First-principles data

[PBE] orthorhombic Ag3Cu2NiSn2 (Pmm2): calculated E_gap = 0.0 eV
[GW (G0W0 from PBEsol)] tetragonal BaZnNF (P4/nmm): calculated E_gap = 2.4 eV
[HSE06] hexagonal CuBr (P63mc), constrained to the CuCl lattice: calculated E_gap = 2.4 eV [observed: unstrained CuBr (F-43m): band gap 3.08 eV]
[PBEsol] tetragonal TaCuAl2 (I4/mmm): calculated E_gap = 0.0 eV
[GFN1-xTB (tight binding)] pseudobrookite MgTi2O5, (001) plane strained biaxially by +1%: calculated E_gap = 1.8 eV [observed: unstrained MgTi2O5 (pseudobrookite, Cmcm): band gap 3.4 eV]
[HSE06@PBE] hexagonal BN, under uniaxial strain of +0.8% in the [1-100] direction: calculated E_gap = 4.7 eV [observed: unstrained BN (hexagonal (h-BN), P63/mmc): band gap 5.8 eV (reflection)]
[LDA] hexagonal CuO (P63/mmc), under 1 GPa (remark: doubtful: it relaxed to a cell whose proportions differ from the given one's by over 8%): calculated E_gap = 0.0 eV
[GW (G0W0 from PBE)] WMoS3Se (P3m1), -1.5% biaxial strain in the (0001) plane: calculated E_gap = 1.3 eV
[WC] Na2MoO4 (Fd-3m): calculated E_gap = 4.5 eV [observed: optical gap 4.57 eV (absorption edge from [F(R)hv]^2 plot, UV-Vis diffuse reflectance)]
[SCAN] rhombohedral RuCo2Ni2Si10 (R3m), under 4.5 GPa: calculated E_gap = 0.0 eV
[PBEsol] PdCoSe2 (R-3m), +2.4% biaxial strain in the (0001) plane: calculated E_gap = 0.0 eV
[r²SCAN] Hf3Zr2N5 (I4/mmm), +2.25% shear strain between [100] and [001]: calculated E_gap = 0.0 eV
[WC] TaNbGa6 (P4/mmm), +3% biaxial strain in the (001) plane: calculated E_gap = 0.0 eV
[HSE03] Ba3In2O5F2 (I4/mmm): calculated E_gap = 3.1 eV
[LDA] rhombohedral Li2NbPO6 (R3): calculated E_gap = 3.1 eV
[WC] CoNiSi2 (P21): calculated E_gap = 0.0 eV